compound; space group; case; method; result; observed
CuW₄; I4/mmm, tetragonal; -; DFT-PBEsol; theoretical E_gap 0.00 eV; -
Zn₃PbTeSe₂S; Pm, monoclinic; -; DFT-PBEsol; electron band mass 0.30 m_e; -
GaSb; -; -; TPSSh; theoretical E_gap 0.69 eV; band gap = 0.7 eV (sphalerite)
CuPt₃Mo₄; Cmm2, orthorhombic; on the lattice of Mo4Pt3Ag; DFT (r2SCAN); density of states within about 0.2 eV of the Fermi energy 0.647 states/eV per atom; -